First-principles data

Formula & Space group & System & Theory & Ionisation energy [eV] \\
\hline
Ce2N2Te & I4/mmm, tetragonal & (001)-oriented surface & r2SCAN & 5.9 \\
KSiHS & Pnma, orthorhombic & (101)-oriented surface & r²SCAN+rVV10 & 3.2 \\
TaOF3 & Cmcm, orthorhombic & (100)-oriented surface & r²SCAN+rVV10 & 10.0 \\
K2PdO2 & Immm, orthorhombic & (100)-oriented surface & r²SCAN+rVV10 & 1.4 \\
geikielite (MgTiO3) & - & (10-14)-oriented surface & r2SCAN & 7.2 \\
Li2ThN2 & P-3m1, trigonal & (0001)-oriented surface & r²SCAN+rVV10 & 2.7 \\
CsBePSe4 & I-4, tetragonal & (100)-oriented surface & r²SCAN+rVV10 & 5.5 \\
LaOI & P4/nmm, tetragonal & (001)-oriented surface & r²SCAN+D4 & 6.8 \\
YGeBr2Cl3 & P21/m, monoclinic & (10-2)-oriented surface & r²SCAN+D4 & 6.9 \\
tetragonal LiBO2 & - & (110)-oriented surface & r2SCAN & 6.8 \\
Tl2MgS2 & P-3m1 & (0001) surface & r²SCAN+rVV10 & 4.5 \\
PbSnTe2 & P4/mmm, tetragonal & (110)-oriented surface & r²SCAN+rVV10 & 4.2 \\
Li12Te5I2 & R-3m, rhombohedral & (0001)-oriented surface & r²SCAN+rVV10 & 6.0 \\
LiLuO2 & I41/amd & (001) surface & r2SCAN & 4.2 \\
delafossite-type CuTaN2 & - & (01-12)-oriented surface & r2SCAN & 5.0 \\
LaNCl & C2/m, monoclinic & (001)-oriented surface & r²SCAN+rVV10 & 4.4 \\